amorphous 2:1:3 indium-gallium-zinc oxide, Zn atom (bonded to 4 O; 3.69 Å from the defect) at an O vacancy holding two H (charge +2; as one H on metal and a hydroxyl; the missing O was bonded to 4 In; nearest metals In at 2.2 Å, In at 2.2 Å, In at 2.5 Å, Zn at 3.0 Å and In at 3.1 Å) by r²SCAN (remark: such values missed their lab check; a learned potential made the glass; includes a lasting rearrangement of the glass) -> quadrupole coupling C_Q of ⁶⁷Zn 26.6 MHz, field-gradient asymmetry η 0.48
4H-SiC in P63mc, Sc on Si's site next to a vacancy of Si, on the quasi-cubic site of Si and the quasi-cubic site of Si, net spin 1 μB at charge 0 and 2 μB at charge -1 by HISS (remark: the same atoms are lower as another defect; the spin is unsure; may be a broken-symmetry spin state; such values missed their lab check) -> emission width at 0 K (electron capture at charge 0) 0.40 eV, emission width at 0 K (hole capture at charge -1) 0.47 eV
B_Si at the Σ3 (111)[11̄0] STGB in fluorite-structured NiSi₂, most stable site, one solute atom per 0.88 nm² by r²SCAN -> shortest B-Ni distance from the solute 2.10 Å, shortest B-Si distance from the solute 2.25 Å, Bader charge of the B solute -0.40 e, Voronoi volume of the B solute 13.5 Å³
combined attack of HF and H₃O⁺ on an YF₂(H₂O)-OY(OH)₂(H₂O) cluster representing Y₂O₃ with Y–O bond rupture in aqueous medium, 3 further explicit waters, etchant at 1 mol/L, its parts already together, a path on which the metal first binds the new group by PBE0-D3(BJ)/SMD//B3LYP-D4 (remark: this method missed its lab check; includes the metal's uptake of water; the metal may hold too few waters; forms with a further bridge, which can be much lower, were left out) -> Gibbs energy of the reactant complex relative to the separated reactants (25 °C) -170.5 kJ/mol
Nb_5 on NH-terminated TiN(111), NH filling every site of the next N layer, lowest form found, unreacted with the surface by PBEsol (remark: the same calculation in r2SCAN+rVV10 missed its lab check; a much lower form may have been missed; a larger cell may hold a lower, longer shape; rests on an intact structure that is metastable against reacting with the surface; the program warned about an electronic state; an idealized termination; the flat form isn't level) -> binding energy per atom against free atoms (positive if bound) 5.95 eV
gas-phase reaction CrO₂Cl₂ + SiH₃N(CH₃)₂ → CrO₂(N(CH₃)₂)Cl + SiH₃Cl by ωB97X-D3(BJ) -> Cr-N distance (new bond in the first product) 1.75 Å, Cr-N Mayer bond order (new bond in the first product) 1.11, Hirshfeld charge on the Cr in the first product 0.68 e, Si-Cl distance (new bond in the second product) 2.05 Å, Si-Cl Mayer bond order (new bond in the second product) 1.13, Hirshfeld charge on the Si in the second product 0.34 e
hydroxylated monoclinic ZrO₂(1̄11) (bridging OH density 4.5 nm⁻²), band of the O-H stretch of OH bonded to Hf and two Zr (one mode per cell) at the reacting site before the step O-H* + O-HfCl3* → (O)2HfCl2* + HCl (earlier: HfCl4 binds at O-H and loses Cl as HCl), 1.3 nm² cell by PBEsol (remark: not checked against measurements) -> infrared intensity (per cell, field normal to the surface) 10 km/mol
Th diffusion along the coincidence interface of Ir(111) with Ta-terminated WC-type TaN(0001), matched at 16:13 surface cells, rotated by 13.9°, TaN strained by 2.7% and 2.7% by RPBE (remark: the same calculation in r2SCAN missed its lab check; an idealized interface) -> activation energy including any defect formation (along [-101]) 2.51 eV, activation energy including any defect formation (along [1-21]) 2.51 eV, activation energy in the easiest direction minus the bulk's -0.35 eV, activation energy in the easiest direction minus the bulk's, plus the segregation energy -0.98 eV
single Ru atom adsorbed on clean GaAs(110) by HSE06//r2SCAN+rVV10 (remark: the same calculation in r2SCAN+rVV10 missed its lab check on barriers; the adatom is metastable, as it's lower once it enters or rearranges the surface; it may sink or react before it hops; it lies within the top layers, so is no ordinary adatom; the saddle lies beneath the surface; functionals disagree on its spin) -> hopping diffusion barrier in the second easiest direction 1.284 eV
Ca(C₁₀H₁₂N₂O₈)(H₂O)₂²⁻ (aq), dodecahedral, singlet, ligand bound by 2 amine N and 4 carboxyl O; ligand, in any protonation state: ethylenediaminetetraacetate by ωB97M-V/SMD//B3LYP-D4 with no outer waters -> lowest Wiberg bond order from Ca to the ligand's carboxyl O 0.06, highest Wiberg bond order from Ca to the ligand's carboxyl O 0.07, Wiberg bond order from Ca to the ligand's amine N 0.04, lowest Wiberg bond order from Ca to water 0.04, highest Wiberg bond order from Ca to water 0.05
organosilicate glass (SiCOH) with one methyl group to each Si (modelled as Si22C22O33H66), reaction Si-CH3 + H2S → Si-SH + CH4 of one molecule with one Si-CH3 bond, at one 1.85 Å bond picked as typical, with the attacked Si bonded to 3 O and 1 C, and the leaving C to 3 H and 1 Si at angles of 110°, 111° and 112° to the bond by r2SCAN+rVV10 (remark: the glass is a bond-switching model) -> zero-point correction to the energy of the molecule beside the bond before it reacts (relative to the free gas and the empty glass) 0.06 eV, zero-point correction to the transition-state energy (relative to the free gas and the empty glass) 0.03 eV, zero-point correction to the reaction energy (from the free gas and the empty glass, with the by-product removed to the gas) 0.07 eV
interstitial K in amorphous Ru₈₀P₂₀, relaxed from the largest voids, mean over sites by r²SCAN (remark: not checked against measurements; a learned potential made the glass) -> solution energy (against bulk K) 3.66 eV
initially bare Al(100), after adsorbing 6.3 Br per nm², removal of one surface atom as AlBr(g), 1.27 nm² cell by r2SCAN+rVV10 (remark: not checked against measurements; a rebuilt layer, which a real surface needn't reach; an upper bound) -> removal energy (at the easiest site found, with any ligands taken from the surface) 2.56 eV
amorphous InGaO_x (In/Ga = 1/1), Ga atom (bonded to 5 O at 1.87 to 2.02 Å), defect-free, quenched sample 5 by LAK on r2SCAN geometries (remark: such values missed their lab check; a learned potential made the glass) -> quadrupole coupling C_Q of ⁷¹Ga -14.7 MHz
amorphous HfO₂ film on amorphous InGaZnO₄, O atom (bonded to 3 Hf at 2.06 to 2.56 Å and 1 Zn at 2.13 Å; 2.2 Å from the defect's centre; 1.6 Å into the amorphous HfO2 from the interface) at an O vacancy (charge +2; 3.3 Å into the amorphous HfO2 from the interface) in a stack by r2SCAN ΔSCF on HSE06 geometries (remark: atoms' shifts narrowly missed their lab check; one small model of the interface) -> core-level O 1s binding-energy shift (relative to the mean line inside the amorphous HfO2 without the defect) 0.52 eV
AlN(0001) with 75% of the surface Al atoms terminated by OH and 25% by H₂O, after adsorption of 6.0 HF/nm², removal of one surface atom as NH3(g), 1.00 nm² cell by HSE06//r2SCAN+rVV10 (remark: not checked against measurements; a rebuilt layer, which a real surface needn't reach; an upper bound; the polar slab has an unscreened field; the starting surface has a lower form) -> removal energy (at the easiest site found, with any ligands taken from the surface) 0.50 eV
copper in Fm3̄m, No. 225, nearest-neighbor Nᵢ–V(Cu) pair by PBEsol (remark: not checked against measurements) -> formation energy relative to that of N's most stable site 0.89 eV
adsorbate-free rutile-type SnO₂(110), ordered monolayer of the thiol C11H24OS (R-SH → RS* + H*, R = 11-hydroxyundecyl, H* on a surface anion) by r2SCAN+rVV10 on rev-vdW-DF2 geometries (remark: this kind of calculation missed its lab check; sensitive to the slab's thickness) -> packing density with the lowest energy per molecule (out of 2.33, 3.11 and 4.66) 2.33 molecules/nm²
Si–O bond scission by H₃PO₄(aq) at Si(OH)₂-O in the Si(OH)₂O(SiH₂O) ring model of strained SiO₂, 3 further explicit waters, etchant at 1 mol/L, associative path by PBE0-D3(BJ)/SMD//B3LYP-D4 (remark: this method missed its lab check) -> Gibbs energy barrier at 25 °C (largest rise from the reactants or any minimum reached first) 21.1 kJ/mol, log10 of the Eyring rate per bond in s⁻¹ (25 °C, 1 mol/L of etchant) 9.1
reaction Al(EtCp)I2* → AlI2* + (EtCp)* on Al-terminated Ni2Al3(10-11) by optB88-vdW//rev-vdW-DF2 (remark: this method puts whole depositions too far uphill; an adsorbate's ring lies on the surface, and has nearly left its metal) -> reaction energy (each species adsorbed separately) -0.28 eV
monolayer H-MoTe2 on a polar monolayer of α-In2Se3-type Ga2S3, 1×1 on 1×1 cells, the polar layer strained to fit, the polar layer's dipole towards H-MoTe2, which lies on its fourfold side by rev-vdW-DF2 (remark: not checked against measurements; sensitive to the choice of valence shells) -> interlayer binding energy 19.44 meV/Å², interlayer spacing between the facing atomic planes 3.290 Å
WCl5 adsorbed on hydroxylated monoclinic HfO2(001), with 7.6 bridging OH per nm², coverage 0.95 per nm², intact by RPBE-D3//r2SCAN+rVV10 (remark: not checked against measurements; a bond of the surface opens) -> adsorption energy (negative if bound) -2.18 eV
sinoite (disilicon dinitride oxide), nearest-neighbor B(Si)–O(N) pair, charge -1, spin 1/2, about C1 symmetry, nucleus: Si with 1 O at 1.64 Å, 3 N at 1.71 to 1.78 Å and 1 B at 2.27 Å, 2.27 Å from the atom with the most spin by PBEsol on HSE06 geometries (remark: this charge is never the stable one; the isotropic part lacks core polarization) -> isotropic ²⁹Si hyperfine coupling a -17.2 MHz, axial ²⁹Si hyperfine coupling b (A∥ = a + 2b) -11.8 MHz
reaction (CH3)2NNH2* → N(CH3)2* + NH2* on Ir(111) precovered with 1.9 hfac per nm², 1.61 nm² cell, hfac: hexafluoroacetylacetonate by rev-vdW-DF2 -> N-N distance in the transition state (breaking bond) 2.10 Å, magnitude of the transition state's imaginary frequency (rigid slab) 82 cm-1, net Bader charge on the adsorbate in the transition state 0.09 e, zero-point correction to the forward barrier -0.13 eV
dication [V(NH₃)(H₂O)₅]²⁺ in water, octahedral, quartet by B3LYP-D4/C-PCM with 12 explicit outer waters -> mean bond length from V to ammonia 2.201 Å, mean bond length from V to water 2.175 Å, number of hydrogen bonds donated to the outer waters 10, number of hydrogen bonds accepted from the outer waters 2
amorphous GaZnO_x (Ga/Zn = 1/5), O atom (of a hydroxyl; neighbours Zn at 2.04 Å (which has 4 O), Zn at 2.12 Å (5 O), Zn at 2.34 Å (4 O); H at 0.995 Å; 1.0 Å from the defect) at interstitial H (charge -1; as a hydroxyl; nearest metals Zn at 2.3 Å, Zn at 2.4 Å, Zn at 2.5 Å, Ga at 2.5 Å and Zn at 2.7 Å) by r²SCAN (remark: such values missed their lab check; a learned potential made the glass; metals trap two of the electrons, and in HSE06 such forms are almost never as stable as charge +1; includes a lasting rearrangement of the glass; the sign means little, as η is near 1) -> quadrupole coupling C_Q of ¹⁷O -3.47 MHz, field-gradient asymmetry η 0.89
silicon carbodiimide nitride in Aea2, No. 41, Pt(Si) by r2SCAN with HSE06 band edges (remark: spin-orbit coupling matters here, and is left out; less sure for a partly filled d or f shell; the host's gap may be too narrow) -> transition level above valence band (+1/0) 0.94 eV, transition level below conduction band (+1/0) 4.84 eV, transition level above valence band (0/-1) 2.32 eV, transition level below conduction band (0/-1) 3.45 eV, transition level above valence band (-1/-2) 3.56 eV, transition level below conduction band (-1/-2) 2.21 eV
low-cristobalite SiO₂(101) (single-silanol coverage: 4.9 nm⁻²), band of the rock of CH3 bonded to Si (the highest in wavenumber of 3 such; 3 modes per cell) at the reacting site before the step O-SiMe3* + AlMe3 → O-AlMe2* + SiMe4 (earlier: SiMe3(NMe2) binds at O-H and loses NMe2 as HNMe2), 1.6 nm² cell by PBEsol (remark: such values missed their lab check in r2SCAN+rVV10) -> harmonic wavenumber (intensity-weighted mean) 830 cm-1
amorphous In-Zn oxide (In:Zn = 2:1), O atom (bonded to 2 In and 1 Zn; 3.02 Å from the defect) at interstitial H (charge -1; as H on metal; nearest metals Zn at 1.7 Å, In at 2.1 Å, In at 3.0 Å, Zn at 3.3 Å and In at 3.9 Å) by r²SCAN (remark: not checked against measurements; a learned potential made the glass; usually not the lowest form at this charge; without the cell's charged background, about 0.2 eV higher per unit of positive charge; with the core hole its sign may differ) -> initial-state O 1s binding-energy shift (relative to its element's mean in the defect-free film) 0.03 eV, initial-state O 1s binding-energy shift (relative to the same atom without the defect) -0.08 eV
β-Si₃N₄(0001) surface terminated with 6.0 NH₂ and 6.0 NH per nm², band of the symmetric C-H stretch of CH2 bonded to two C (mixed with the C-H stretch of CH2 bonded to two C; one mode per cell) at the reacting site after the step Ru(chd)(CO)3 → Ru(chd)(CO)2* + CO (chd = 1,3-cyclohexadiene), 1.5 nm² cell by r2SCAN+rVV10 (remark: such values missed their lab check in r2SCAN+rVV10; the product may have lower forms) -> harmonic wavenumber 2970 cm-1, anharmonic wavenumber (Morse estimate) 2833 cm-1, harmonic wavenumber with D in place of H 2165 cm-1
zinc-blende Si₀.₅Ge₀.₅, nearest-neighbor P(Ge)–P(Si) pair, an ordered alloy, charge +1, spin 1/2, about C3v symmetry, nucleus: Ge with 4 Si at 2.40 Å, 6.19 Å from the atom with the most spin, mean of 3 alike by DD-PBE0 on HSE06 geometries -> net spin on the atom (in its Voronoi cell) 0.017 electrons
amorphous InZnO_x (In/Zn = 1/5), O atom (bonded to 4 Zn; 3.19 Å from the defect) at an O vacancy (charge +2; the missing O was bonded to 4 Zn; nearest metals Zn at 2.2 Å, Zn at 2.2 Å, Zn at 2.3 Å, Zn at 2.6 Å and In at 2.9 Å) by r²SCAN (remark: such values missed their lab check; a learned potential made the glass) -> quadrupole coupling C_Q of ¹⁷O 4.64 MHz, field-gradient asymmetry η 0.32